Within ωB97M-V/SMD//B3LYP-D4, the intermediate in the aqueous cleavage of the Ge-H bond of GeH(GeH3)2-H (a cluster model of germanium) by OH⁻ (6 further explicit waters, etchant at 1 mol/L, direct path with no adduct; at this point: with the bond broken and a new group on the center) is found to have an intrinsic atomic orbital partial charge on the central germanium atom of 0.56 e, a charge of the departing H atom in the intrinsic atomic orbital basis of -0.55 e and a Wiberg bond order of the new Ge–O bond of 0.73.
Within ωB97M-V/SMD//B3LYP-D4, the third transition state in the aqueous oxidation of the Ge-Si bond of GeHF2-SiH3 (a cluster model of SiGe) by HO2⁻ (3 further explicit waters, etchant at 1 mol/L, multistep oxidation; at this point: Ge-O forms and O-O breaks) is found to have an intrinsic atomic orbital partial charge on the central germanium atom of 0.64 e, a charge of the departing Si atom in the intrinsic atomic orbital basis of 1.02 e and a Wiberg index of the developing Ge···O bond of 0.19.